First-principles data

A substitutional Al impurity next to a substitutional Au impurity (Al_Si–Au_Si) in diamond cubic elemental silicon (space group Fd3̄m) (net spin 1 μB at charge +1 and 2 μB at charge 0) was studied in DFT-r2SCAN (remark: the spin is unsure; the carrier changes its orbital on the way; depends on the cell's size; such barriers missed their lab check, and real ones can be far lower), where its Marcus capture barrier (hole capture at charge 0) equals 0.02 eV. Within DFT-HSE06, Te on O's site in monoclinic HfO2 (space group P21/c) (on the O site with 4 Hf neighbours at a mean 2.20 Å, net spin 0 μB at charge +4 and 1 μB at charge +3) (remark: it has rearranged away from the named sites; one charge is never the lowest (negative U); an unsure charge correction; such barriers missed their lab check, and real ones can be far lower) is found to have a Marcus capture barrier (electron capture at charge +4) of 0.28 eV. The In vacancy (V_In) in bixbyite diindium trioxide (on the In site with 6 O neighbours at a mean 2.19 Å, net spin 1 μB at charge 0 and 0 μB at charge -1) was studied in DD-r2SCAN (remark: one charge is never the lowest (negative U); the host also self-traps holes; such barriers missed their lab check, and real ones can be far lower), where its Marcus capture barrier (hole capture at charge -1) equals 0.19 eV. Within HISS, W replacing Ga (W_Ga) in wurtzite gallium mononitride (space group P6₃mc) (net spin 0 μB at charge +3 and 1 μB at charge +2) (remark: such barriers missed their lab check, and real ones can be far lower) is found to have a Marcus capture barrier (electron capture at charge +3) of 0.92 eV, a classical capture barrier from the configuration-coordinate curves (hole capture at charge +2) of 0.31 eV and a Marcus capture barrier (hole capture at charge +2) of 0.31 eV. Within DFT-HSE06, Fe in an interstitial position (Feᵢ) in α-quartz silicon(IV) oxide (space group P3₂21) (net spin 4 μB at charge +2 and 3 μB at charge +1) (remark: the carrier changes its orbital on the way; a real capture probably passes through an excited state; one vibration describes it poorly; such barriers missed their lab check, and real ones can be far lower) is found to have a Marcus capture barrier (electron capture at charge +2) of 1.99 eV and a Marcus capture barrier (hole capture at charge +1) of 1.46 eV. Within DFT-r2SCAN, Te replacing O (Te_O) in β-gallium sesquioxide (on the O site with 4 Ga neighbours at a mean 2.01 Å, net spin 0 μB at charge +6 and 1 μB at charge +5, in a metastable form at charge +5) (remark: it has rearranged away from the named sites; the same atoms are lower as another defect; one charge is never the lowest (negative U); an unsure charge correction; the host also self-traps holes; from an extrapolated curve; such barriers missed their lab check, and real ones can be far lower) is found to have a Marcus capture barrier (hole capture at charge +5) of 0.07 eV. The C vacancy next to the C vacancy (V_C–V_C) in 4H-carborundum (on the hexagonal site of C and the quasi-cubic site of C, net spin 0 μB at charge +2 and 1 μB at charge +1) was studied in DFT-r2SCAN (remark: such barriers missed their lab check, and real ones can be far lower), where its Marcus capture barrier (electron capture at charge +2) equals 0.76 eV, its classical capture barrier from the configuration-coordinate curves (hole capture at charge +1) equals 0.10 eV and its Marcus capture barrier (hole capture at charge +1) equals 0.06 eV. Within DFT-HSE06, interstitial Au in α-Al2O3 (space group R-3c) (net spin 0 μB at charge +1 and 1 μB at charge 0, in a metastable form at charge +1) (remark: one charge is never the lowest (negative U); such barriers missed their lab check, and real ones can be far lower) is found to have a Marcus capture barrier (electron capture at charge +1) of 0.24 eV. A substitutional Bi impurity next to a single vacancy (Bi_Ge–V_Ge) in diamond-cubic germanium (space group Fd3̄m) (net spin 2 μB at charge -1 and 1 μB at charge -2) was studied in HISS (remark: the spin is unsure; such barriers missed their lab check, and real ones can be far lower), where its Marcus capture barrier (electron capture at charge -1) equals 0.28 eV and its Marcus capture barrier (hole capture at charge -2) equals 0.53 eV. In replacing Zr (In_Zr) in monoclinic zirconium(IV) oxide (space group P2₁/c) (net spin 1 μB at charge 0 and 0 μB at charge -1) was studied in HISS (remark: the same atoms are lower as another defect; from an extrapolated curve; such barriers missed their lab check, and real ones can be far lower), where its Marcus capture barrier (electron capture at charge 0) equals 2.20 eV. A vacancy of Si in beta-Si3N4 (space group P63/m) (net spin 0 μB at charge -2 and 1 μB at charge -3) was studied in DD-r2SCAN (remark: a lower electronic state was found; other motions may carry the capture; one vibration describes it poorly; such barriers missed their lab check, and real ones can be far lower), where its Marcus capture barrier (hole capture at charge -3) equals 0.01 eV. Within DFT-HSE06, Mn in an interstitial position (Mnᵢ) in zincblende Si₀.₅Ge₀.₅ (space group F4̄3m) (an ordered alloy, net spin 5 μB at charge +2 and 4 μB at charge +1) (remark: the carrier changes its orbital on the way; such barriers missed their lab check, and real ones can be far lower) is found to have a Marcus capture barrier (electron capture at charge +2) of 1.10 eV, a classical capture barrier from the configuration-coordinate curves (hole capture at charge +1) of 0.19 eV and a Marcus capture barrier (hole capture at charge +1) of 0.21 eV.